| Crystal | Space group | System | Functional | e²qQ/h of ²⁷Al [MHz] | Quadrupolar asymmetry parameter ηQ | net spin within the atom's Voronoi cell [electrons] | Integrated s spin density inside the atomic PAW sphere [electrons] | Integrated p spin density inside the atomic PAW sphere [electrons] | Atomic d spin population ρd (PAW sphere) [electrons] |
|---|---|---|---|---|---|---|---|---|---|
| w-AlN | - | (S_{N} + V_{Al}) complex, charge -1, spin 1/2, about C1 symmetry, nucleus: Al with 4 N at 1.87 to 1.89 Å, 1.89 Å from the atom with the most spin | hybrid DFT (HSE06) | 4.56 | 0.72 | 0.003 | -0.003 | -0.004 | 0.004 |
| theta-Al2O3 | C2/m | Mg on Al's site next to Mg on Al's site, charge 0, spin 1, on the Al site with 6 O at a mean 1.93 Å and the Al site with 6 O at a mean 1.93 Å, about Ci symmetry, nucleus: Al with 6 O at 1.87 to 1.96 Å, 1.96 Å from the atom with the most spin, mean of 2 alike | hybrid DFT (HSE06) | 5.05 | 0.60 | -0.006 | -0.002 | -0.003 | -0.001 |